| crystal | space group | functional | result |
|---|---|---|---|
| As3GeLa2Rh4 | P-4m2, no. 115 | r2SCAN meta-GGA | net magnetization 0.07 μB per atom |
| Zr-Ti-Rh compound ZrTiRh6 | P63/mmc, no. 194 | r2SCAN meta-GGA | average interband ε₂ between 800 and 2500 nm 58 |
| hafnium niobium silicide (HfNbSi) | Pnma, no. 62 | r2SCAN meta-GGA | density of states at the Fermi level with spin-orbit coupling 0.52 per eV per atom; cohesive energy with SOC 6.45 eV/atom |
| sodium lithium silicide (NaLi3Si6) | Pnma, no. 62 | r2SCAN meta-GGA | silicon 3p occupation number per atom 3.1; occupied Si 3p band center relative to the valence band maximum -3.67 eV |
| Ba3Cd2Sb4 | C2/m | r2SCAN+rVV10 | Re(ε) at 633 nm 19; ε_2 at 633 nm 7.9 |
| yttrium bismuth telluride (Y6BiTe5) | C2/m, no. 12 | r2SCAN+rVV10 | 450 nm reflectance 25 %; 550 nm reflectance 16 %; 633 nm reflectance 17 %; 650 nm reflectance 20 % |
| Ca5GeSi2 | I4/mcm, no. 140 | r2SCAN meta-GGA | imaginary part of the interband dielectric function at 0.5 eV 3.9; imaginary part of the interband dielectric function at 0.75 eV 3.5; imaginary part of the interband dielectric function at 1 eV 6.9; imaginary part of the interband dielectric function at 1.25 eV 7.5; imaginary part of the interband dielectric function at 1.5 eV 9.9; imaginary part of the interband dielectric function at 2 eV 13 |
| NaRhBr4 | C2/m | r2SCAN+rVV10 | average electron effective mass 1.30 m₀ |
| NaPdUSe3 | Cmcm | r2SCAN meta-GGA | energy above the ground-state hull 36 meV/atom; cohesive energy per atom 4.25 eV/atom; ρ 6.93 g cm⁻³; formation energy per atom including spin-orbit coupling -1.223 eV/atom |
| gadolinium neptunium oxide (GdNpO4) | P4/mmm, no. 123 | r2SCAN meta-GGA | electron effective mass in the ab plane 1.5 m₀; electron effective mass along c 22 m₀ |
| LaYGa2 | Amm2 | r2SCAN meta-GGA | Ga–Ga nearest-neighbor distance 2.62 Å; minimum yttrium–gallium bond distance d_min 3.12 Å; minimum lanthanum–gallium bond distance d_min 3.17 Å |
| yttrium bismuth selenide (Y5BiSe5) | C2/m, no. 12 | r2SCAN+rVV10 | absorption cross section per unit volume of a small sphere in water from 400 to 700 nm 6.7 μm²/μm³; absorption cross section per unit volume of a small sphere in water from 700 to 1350 nm 21 μm²/μm³ |